Computed values

La₄IrSn₂ in No. 12
functional: DFT (r2SCAN)
ε″ (interband, 0.5 eV): 33
ε″ (interband, 0.75 eV): 24
ε″ (interband, 1 eV): 24
ε″ (interband, 1.25 eV): 21
ε″ (interband, 1.5 eV): 23
ε″ (interband, 2 eV): 18

TiCrP in No. 189
functional: DFT (r2SCAN)
ε″ (interband, 0.5 eV): 52
ε″ (interband, 0.75 eV): 26
ε″ (interband, 1 eV): 24
ε″ (interband, 1.25 eV): 29
ε″ (interband, 1.5 eV): 39
ε″ (interband, 2 eV): 31

Y₂MgRh₄Sn₃ in No. 115
functional: DFT (r2SCAN)
ε″ (interband, 0.5 eV): 67
ε″ (interband, 0.75 eV): 40
ε″ (interband, 1 eV): 33
ε″ (interband, 1.25 eV): 20
ε″ (interband, 1.5 eV): 19
ε″ (interband, 2 eV): 15

Zr₂ZnC in No. 166
functional: DFT (r2SCAN)
ε″ (interband, 3 eV): 16
ε″ (interband, 5 eV): 9.1

Ru₂TiSi in No. 123
functional: DFT (r2SCAN)
ε″ (interband, 3 eV): 27
ε″ (interband, 5 eV): 15

Rh₅Ir₄Pt in No. 123
functional: DFT (r2SCAN)
ε″ (interband, 3 eV): 16
ε″ (interband, 5 eV): 4.0

Sc₆Bi₃Sb₂Te in No. 12
functional: r²SCAN+rVV10
ε″ (interband, 3 eV): 14
ε″ (interband, 5 eV): 7.8

Ag3AsSe4 in P-43m
functional: r²SCAN+rVV10
ε″ (interband, 0.5 eV): 11
ε″ (interband, 0.75 eV): 17
ε″ (interband, 1 eV): 8.2
ε″ (interband, 1.25 eV): 3.7
ε″ (interband, 1.5 eV): 2.8
ε″ (interband, 2 eV): 4.1

La₃RhC₄ in No. 12
functional: DFT (r2SCAN)
ε″ (interband, 0.5 eV): 47
ε″ (interband, 0.75 eV): 38
ε″ (interband, 1 eV): 43
ε″ (interband, 1.25 eV): 33
ε″ (interband, 1.5 eV): 19
ε″ (interband, 2 eV): 8.7

SrMg₂Zn₃ in No. 63
functional: DFT (r2SCAN)
ε″ (interband, 3 eV): 7.3
ε″ (interband, 5 eV): 2.8

YZr₂Ru in No. 71
functional: DFT (r2SCAN)
ε″ (interband, 0.5 eV): 40
ε″ (interband, 0.75 eV): 44
ε″ (interband, 1 eV): 36
ε″ (interband, 1.25 eV): 32
ε″ (interband, 1.5 eV): 27
ε″ (interband, 2 eV): 22

Ti₆NbIr₅ in No. 65
functional: DFT (r2SCAN)
ε″ (interband, 3 eV): 17
ε″ (interband, 5 eV): 14